r²SCAN predicts that NdCuW2O8 in #2 has an electric field gradient Vzz at Cu of -8.70 ×10²¹ V/m², an asymmetry parameter of the electric field gradient at Cu of 0.47, a Cu quadrupolar coupling magnitude of 46.3 MHz, a highest NQR transition frequency for Cu of 24.0 MHz, an electric field gradient Vzz at W of 21.0 ×10²¹ V/m² and an asymmetry parameter of the electric field gradient at W of 0.91.
r²SCAN gives Na3AlS3 in P21/c a ⟨V_Bader⟩(Na) of 9.9 Å³, a ⟨V_Bader⟩(Al) of 5.0 Å³ and a ⟨V_Bader⟩(S) of 40.2 Å³.
r²SCAN+rVV10 gives Ag(O2)F in #4 an average net Bader charge per Ag atom of 1.00 e, an average net Bader charge per O atom of -0.14 e and an average net Bader charge per F atom of -0.72 e.
r²SCAN+rVV10 predicts that C8H16N2O3 in #2 has a V/N of 8 Å³/atom.
r²SCAN gives Pd4Zn3Si in I4/mmm an imaginary part of the dielectric constant due to interband transitions at 0.5 eV of 58, an imaginary part of the dielectric constant due to interband transitions at 0.75 eV of 34, an imaginary part of the dielectric constant due to interband transitions at 1 eV of 15, an imaginary part of the dielectric constant due to interband transitions at 1.25 eV of 8.0, an imaginary part of the dielectric constant due to interband transitions at 1.5 eV of 5.2 and an imaginary part of the dielectric constant due to interband transitions at 2 eV of 4.9.
r²SCAN+rVV10 predicts that Ba4PtHgI2 in #10 has a ΔHf of -1.2 eV/atom.
r²SCAN+rVV10 shifted to the HSE06 gap predicts that RbTeS3 in #2 has a long-wavelength limit of the optical refractive index n∞ of 2.51, an optical dielectric constant of 6.32, a n(589 nm) of 2.81, a birefringence Δn at long wavelengths of 0.559, a birefringence Δn at 589 nm of 0.850 and a photon energy at which the direct absorption coefficient reaches 1 μm⁻¹ of 2.50 eV.
r²SCAN gives LaCu2Ge2 in I4/mmm a density of states at the Fermi level of 0.29 per eV per atom.
r²SCAN+rVV10 predicts that Cu3AsTe4 in #31 has an average net Bader charge per Cu atom of 0.19 e, an average net Bader charge per As atom of 0.03 e and an average net Bader charge per Te atom of -0.15 e.
r²SCAN+rVV10 gives UHf3Se8 in C2/m a V/N of 27 Å³/atom.
r²SCAN+rVV10 gives BaFeP in #129 an elastic tensor component C11 of 87.0 GPa, an elastic tensor component C12 of 6.0 GPa, an elastic tensor component C13 of 17.6 GPa, an elastic tensor component C33 of 42.3 GPa, an elastic tensor component C44 of 5.7 GPa and an elastic tensor component C66 of 41.9 GPa.
r²SCAN+SOC predicts that cesium tetrathioarsenate in #217 has a VB split-off energy of 0.031 eV, a spin splitting ΔEVB of 0.00 meV and a CB spin splitting of 0.00 meV.
HSE06 gives RbTlCdF4 in #107 a computed VBM–CBM gap of 5.3 eV.
r²SCAN predicts that Li3Pr2(BO3)3 in #14 (remark: 4f levels left out) has a ∂Eg/∂p of 24.5 meV/GPa, a computed band-gap deformation potential dE_g/d ln V of -2.56 eV, a computed direct-gap volume deformation potential aV of -2.45 eV and a bulk modulus of elasticity of 104 GPa.
r²SCAN gives Pd6Pt3Zn in #11 a ⟨V_Bader⟩(Pd) of 14.6 Å³, a ⟨V_Bader⟩(Pt) of 16.5 Å³ and a ⟨V_Bader⟩(Zn) of 10.9 Å³.
r²SCAN+U+rVV10 shifted to the HSE06 gap predicts that CsRb2MnBr5 in #140 has a long-wavelength limit of the optical refractive index n∞ of 1.72, an optical dielectric constant of 2.95, a n(589 nm) of 1.75, a birefringence Δn at long wavelengths of 0.012, a birefringence Δn at 589 nm of 0.013 and an Abbe no. of 35.